Calculated properties

Task: estimate the r2SCAN result for CoPdTe₆ (#2).
Answer: plasma frequency 2.73 eV, √⟨v_F²⟩ 3.86 ×10⁵ m/s, ρλ 26.9 ×10⁻¹⁶ Ω m², plasma frequency along the direction where it is lowest 2.34 eV, plasma frequency along the direction where it is highest 3.16 eV and ρλ along the most favorable axis 21.3 ×10⁻¹⁶ Ω m²

Task: estimate the r2SCAN+rVV10 result for Cl₁₈Nb₆Y (#148).
Answer: E above hull 2 meV atom⁻¹, cohesive energy of the solid 4.54 eV per atom and mass per unit volume 3.41 g cm⁻³

Q: What does r2SCAN with spin–orbit coupling give for p-type transport in aluminium monotelluride (#194) (remark: The undoped crystal's own electrons and holes change the coefficient by 10 μV/K or more up to 10¹⁸ per cm³ at 900 K, and the second set's often at heavier doping and lower temperature too. Those values hang on the gap, and on giving electrons and holes the same relaxation time. r2SCAN usually makes a gap too narrow. HSE06 gives these bands a gap of 1.38 eV)?
A: The largest ratio of power factor to scattering time at 600 K is 12 ×10¹⁰ W/(m K² s).

Task: estimate the r2SCAN result for B₄La₂PtRh₄ (#69).
Answer: platinum electric field gradient (V_zz) 17.3 ×10²¹ V/m² and EFG asymmetry parameter η at the Pt site 0.62

Task: estimate the r2SCAN+rVV10 with HSE06 band edges result for an Al interstitial in AlGaSb₂ (#115) (defect formation energy minimized over growth conditions) (remark: further charges may be stable).
Answer: formation energy E_f of the defect with charge +2 for a Fermi level at the top of the valence band 1.89 eV, formation energy E_f of the defect with charge +1 for a Fermi level at the top of the valence band 0.97 eV and formation energy E_f of the defect with charge 0 for a Fermi level at the top of the valence band 2.06 eV

Q: What does r2SCAN give for AlNiPt₂Zn₂Zr₃ (#38)?
A: The EFG asymmetry parameter η at the Al site is 0.25.

Q: What does r2SCAN with HSE06 band edges give for Nb on Hf's site in RbHfF5 (Cmce)?
A: The (+/0) level relative to the valence band maximum is 5.53 eV, the (+/0) level's depth below the conduction band minimum is 3.58 eV and the (0/-) level's depth below the conduction band minimum is 1.78 eV.

Task: estimate the r2SCAN with HSE06 band edges result for a Ba-on-Sc antisite in Ba₃O₉Sc₄ (#166) (6c site (0, 0, 0.16), most favorable growth conditions for this defect) (remark: further charges may be stable).
Answer: formation energy E_f of the defect with charge 0 for a Fermi level at the top of the valence band 2.70 eV and formation energy E_f of the defect with charge -1 for a Fermi level at the top of the valence band 4.03 eV